Calculated properties

Compound; Symmetry; Theory; Formation enthalpy [eV/atom]
LaMgPd₄In₂; R-3m; DFT-r2SCAN; -0.73
ScNiB4; I4/mmm; DFT-r2SCAN; -0.53
C₁₀H₁₉Br₂N₃; P2₁; r²SCAN+rVV10; -0.21
La2NiGa8; P4/mmm; DFT-r2SCAN; -0.45
Mn2CrGeS6; R3; DFT-r2SCAN; -0.72
Ba3RhAu; P21/m; DFT-r2SCAN; -0.42
Ba₁₂Ga₃O₄; Im-3; r²SCAN+rVV10; -1.34
TiCoZn2; Pmmn; DFT-r2SCAN; -0.20
La2Pd2Ga; P4/mbm; DFT-r2SCAN; -0.83
Y₂AgSe; Cmcm; DFT-r2SCAN; -1.18
NiPt(NH3)4(C2O4)2·4H2O; I222; r²SCAN+U+rVV10; -0.89
Hg₃As₂Br₂; P-1; r²SCAN+rVV10; -0.28
La2YAlO; P4/mmm; DFT-r2SCAN; -1.44
BaSrTe2; P4/mmm; r²SCAN+rVV10; -2.05
DyRu₄B₄; I4₁/acd; DFT-r2SCAN; -0.54
LiEuP₃O₉; P-1; DFT-r2SCAN; -2.61
CrNi₁₄Si; P4/mmm; DFT-r2SCAN; -0.08
FrBrF₂; R-3m; DFT-r2SCAN; -1.84
CeNiP; P6₃/mmc; DFT-r2SCAN; -1.27
SrIrCl₆; C2/m; r²SCAN+rVV10; -1.46
CaCu₅Al₂; Immm; DFT-r2SCAN; -0.09
K₂Li₂CeS₄; C2/m; DFT-r2SCAN; -1.73
La3Ga11; Immm; DFT-r2SCAN; -0.56
Rb2Rh(CO3)2; C2/m; DFT-r2SCAN; -1.50